Computed values

Compound, Symmetry, Theory, Result
NiPPa2Sb, No. 194, r²SCAN, formation energy per atom -0.9 eV/atom
F7PaRb2, No. 15, HSE, calculated min. direct gap 6.40 eV